{"formula": "NaAgCl2", "sg": "P4/mmm", "case": "SL with (m, n) = (3, 3)", "xc": "PBE", "m_e* [m0]": 0.41}
{"formula": "calcium bromide chloride (CaBrCl)", "sg": "P2/m", "case": "SL with (m, n) = (1, 1)", "xc": "PBEsol", "m_e* [m0]": 0.64}
{"formula": "zinc-blende aluminum antimonide", "xc": "RPBE+D3(BJ)", "m_e* [m0]": 0.17, "observed": "electron mass 0.39 m_e (zincblende, X minimum)"}
{"formula": "CsKAl2F8", "sg": "P-4m2", "case": "2 + 2 superlattice", "xc": "rSCAN", "m_e* [m0]": 0.55}